{"formula": "α-cristobalite SiO2(101) with a single-silanol surface concentration of 4.9 × 10¹⁴ cm⁻²", "case": "reaction Zn-O-H* + SiCl4 → Zn-O-SiCl3* + HCl (next cycle's ligand exchange; following O-H* + ZnMe2 → O-ZnMe* + CH4 and then O-ZnMe* + H2O → O-Zn(OH)* + CH4; the grafted Zn is bonded to one O and one OH of the surface), 1.63 nm² supercell", "xc": "RPBE//r2SCAN+rVV10", "remark": "r2SCAN+rVV10 missed its lab check on barriers; a higher saddle may lie on the way; other bonds change too", "activation barrier (from an intermediate) [eV]": 1.11, "transition-state energy (relative to the separated reactants) [eV]": 0.53, "reverse barrier (from an intermediate) [eV]": 1.01}